Y$_2$IrNi$_3$ [No. 166] was studied in PET-OMat-S (machine-learned potential), where its volume equals 16.0 Å³ per atom. Cr$_2$Rh [No. 227] was studied in v2-sregTM, where its density of states within about 0.2 eV of the Fermi level equals 0.736 states/eV per atom. Within DFT-r2SCAN, Pd4Mo [R-3m] is found to have a calculated band gap of 0.00 eV. Al$_4$CO$_4$ [No. 36] (+0.5% isotropic strain within the (001) plane) was studied in HISS, where its calculated band gap equals 5.86 eV. Within DFT-PBEsol, CaGe [No. 63] (+3% isotropic strain within the (001) plane) is found to have a calculated band gap of 0.00 eV. Within HSE06+D3(BJ), Se$_4$I$_4$Br$_3$Cl [No. 1] is found to have a hole mass (harmonic mean over directions) of 0.833 m_e, a shear modulus (Hill average) of 4.92 GPa, a Young's modulus (Hill average) of 12.80 GPa, a highest zone-centre vibration of the computed cell of 287.8 cm⁻¹, an energy of mixing from SeICl and SeIBr in the P1 structure of 1.46 meV/atom and a Poisson's ratio (Hill average) of 0.302. BaSrSeSO$_8$ [No. 156] was studied in MACE-MPA-0 (machine-learned potential), where its volume equals 18.5 Å³ per atom. Within DFT-PBEsol, RbNa$_2$SbO$_4$ [No. 121] (remark: without LO-TO splitting) is found to have a highest zone-center phonon frequency of 695 cm⁻¹. VTaNbC$_3$ [No. 99] was studied in r2SCAN+rVV10, where its volume equals 10.6 Å³ per atom. Within DFT-HSE06, Rb$_2$AgAuTe$_2$ [No. 187] (with the lattice vectors of K$_2$AgAuTe$_2$) (remark: without LO-TO splitting) is found to have a highest zone-center phonon frequency of 150 cm⁻¹. Within r2SCAN+D3(BJ), 4Hb-TaS$_2$ (-0.5% isotropic strain within the (0001) plane) is found to have a strain normal to the (0001) plane of 0.164 %. Within SevenNet-0 (machine-learned potential), K$_2$Cd$_2$F$_4$BrCl [No. 107] is found to have a shear modulus (Hill average) of 6.55 GPa, a Young's modulus (Hill average) of 18.02 GPa, an elastic constant C11 of 47.19 GPa, an elastic constant C12 of 18.93 GPa, an elastic constant C13 of 16.92 GPa and an elastic constant C33 of 27.42 GPa. RbLiCdO$_2$ [No. 12] was studied in DFT-PBEsol (remark: without LO-TO splitting), where its highest zone-center phonon frequency equals 498 cm⁻¹. V$_2$Ni [No. 69] (+2% biaxial strain in (010), no Poisson relaxation) was studied in DFT-HSE06, where its calculated band gap equals 0.00 eV. Within SCAN+rVV10, SnTe$_2$ [No. 139] is found to have a volume of 31.3 Å³ per atom. TiMo3CN3 [Pm-3m] was studied in DFT-r2SCAN, where its calculated band gap equals 0.00 eV. Within DFT-PBEsol, Al5As4Sb [I-4m2] (-1% uniaxial strain along [001]) (remark: without LO-TO splitting) is found to have a highest zone-center phonon frequency of 373 cm⁻¹. Zr$_4$AgGa [No. 97] (uniaxially strained by -2.4% along [100]) was studied in DFT-r2SCAN, where its lowest optical phonon at the zone centre (negative if imaginary) equals 95.53 cm⁻¹. TiAl2 [Cmmm] was studied in r2SCAN+rVV10, where its density of states within about 0.2 eV of the Fermi level equals 0.402 states/eV per atom, its Drude plasma energy (mean over directions) equals 3.561 eV and its resistivity times mean free path, ρλ (mean over directions) equals 19.48 10⁻¹⁶ Ω m². Within DFT-r2SCAN, LuAu$_2$In$_2$ [No. 139] (with the lattice vectors of LaAu$_2$In$_2$) is found to have a mean distance to the nearest neighbour of 2.870 Å and a mean distance from the Lu site to its 16 nearest neighbours of 3.593 Å. Within DFT-PBEsol, ordered Mg$_2$Si$_{0.5}$Ge$_{0.5}$ [No. 166] is found to have a volume of 21.3 Å³ per atom. Mn$_3$Si [No. 123] was studied in MACE-MPA-0 (machine-learned potential) (remark: doubtful: the cells may differ in a second way, such as a distortion that only some of them made, so their differences needn't come from the stated change), where its highest zone-centre vibration of the computed cell equals 294.1 cm⁻¹. Within DFT-PBEsol, Y$_2$Au$_2$S$_3$O [No. 6] is found to have a static dielectric constant of 14.1. Within PET-OMat-S (machine-learned potential), wurtzite BeTe [P63mc] (at 2 GPa) is found to have a volume of 22.0 Å³ per atom. Nb$_5$Hf [No. 12] (uniaxially strained by -1.5% along [100]) was studied in DFT-PBEsol, where its lowest optical phonon at the zone centre (negative if imaginary) equals 93.72 cm⁻¹. Within QSGW, hexagonal BaBr$_2$ is found to have a calculated band gap of 6.63 eV. Within rigid-ion Morse (force field), ilmenite-type ZnGeO$_3$ [No. 148] is found to have a volume of 9.7 Å³ per atom. La$_2$NiSi [No. 160] was studied in DFT-PBEsol, where its elastic constant C13 equals 40.69 GPa, its elastic constant C33 equals 47.22 GPa, its elastic constant C44 equals 55.40 GPa, its Drude plasma energy (mean over directions) equals 2.592 eV, its Drude plasma energy (in the basal plane) equals 2.640 eV and its resistivity times mean free path, ρλ (mean over directions) equals 24.07 10⁻¹⁶ Ω m². Within revTPSS, Ti$_2$Ir$_3$Ga [No. 123] is found to have a formation energy of -0.72 eV per atom. Within optB86b-vdW, ZnO [F-43m] (-2.4% uniaxial strain along [110]) is found to have a lowest optical phonon at the zone centre (negative if imaginary) of 374.9 cm⁻¹. V$_5$Ni [No. 10] (+1% isotropic strain within the (001) plane) was studied in PET-OMat-S (machine-learned potential), where its energy relative to the unstrained cell equals 1.842 meV/atom and its mean in-plane stress, positive in tension equals 2.278 GPa. Within SCAN+rVV10, CaTiZnGa [No. 216] is found to have a density of states within about 0.2 eV of the Fermi level of 0.661 states/eV per atom, a mean Fermi velocity of 2.703 10⁵ m/s, a spin polarisation near the Fermi level of 48.62 % and a largest spin moment on one atom of 0.982 μB.